DFT results

optB88-vdW//rev-vdW-DF2 run on dissociation of adsorbed N(CH3)3 into adsorbed CH3N(CH2)CH3 and H on the Al/Ni-terminated NiAl(110) surface (remark: the same calculation in rev-vdW-DF2 missed its lab check) finished: E_TS − E_IS, with the adsorbed reactant as initial state = 1.41 eV, TS energy vs. gas-phase reactant = 0.31 eV
RPBE//rev-vdW-DF2 run on the reaction SiHCl3* → SiCl3* + H* on Ni/Si-terminated NiSi(111) (remark: the reactant is unbound in this method, so this means little) finished: E_TS − E_IS, with the adsorbed reactant as initial state = 0.51 eV
optB88-vdW//rev-vdW-DF2 run on dissociation of adsorbed CH3C(CH)CH2 into adsorbed CH2C(CH)CH2 and H on the Al/Ir-terminated IrAl(110) surface (remark: the same calculation in rev-vdW-DF2 missed its lab check) finished: E_TS − E_IS, with the adsorbed reactant as initial state = 0.93 eV
r2SCAN+rVV10//rev-vdW-DF2 run on reaction Ni(EtCp)* → Ni* + (EtCp)* on Si-terminated NiSi2(111) (remark: the same calculation in rev-vdW-DF2 missed its lab check) finished: E_TS − E_IS, with the adsorbed reactant as initial state = 0.81 eV
rev-vdW-DF2 run on decomposition of adsorbed CCHCHC(C)C to adsorbed CCHCHCC and adsorbed atomic carbon on the Ru(0001) surface (remark: this method missed its lab check) finished: E_TS − E_IS, with the adsorbed reactant as initial state = 0.94 eV
RPBE//rev-vdW-DF2 run on the reaction cyclo[CH2CH2CH2CH2CH2CH2CH2CH2]* → cyclo[CH2CH2CH2CH2CH2CH2CH2CH]* + H* on Cu(111) (remark: the reactant is unbound in this method, so this means little) finished: E_TS − E_IS, with the adsorbed reactant as initial state = 1.84 eV
optB88-vdW//rev-vdW-DF2 run on dissociation step *CCHCHCHCCHCHC → *CCHCHCHC + *CHCHC on the (111) facet of Rh (remark: the same calculation in rev-vdW-DF2 missed its lab check) finished: E_TS − E_IS, with the adsorbed reactant as initial state = 1.28 eV
r2SCAN+rVV10//rev-vdW-DF2 run on dissociation of adsorbed AlCl3I into adsorbed AlCl3 and I on the Al/Sc-terminated Al3Sc(111) surface (remark: the same calculation in rev-vdW-DF2 missed its lab check) finished: E_TS − E_IS, with the adsorbed reactant as initial state = 0.19 eV